an ordinary As-As bond with an additional oxygen atom close to the interface between an Al₂O₃ overlayer and As-terminated GaAs(001) (1.0 Å into the GaAs from interface 1, the upper As-terminated (001) face of GaAs against Al2O3) was studied in HSE06 (remark: one site in one model; a metastable level; the passivant doesn't stay bonded at the defect; the defect moves or rebonds away from this site; includes a wider rearrangement of the stack; this method missed its lab check), where its Fermi level position above the GaAs VBM where the stable charge state changes between +2 and +1 equals 0.42 eV, its Fermi level position above the GaAs VBM where the stable charge state changes between 0 and -1 equals 1.20 eV and its Fermi level position above the GaAs VBM where the stable charge state changes between -1 and -2 equals 0.11 eV.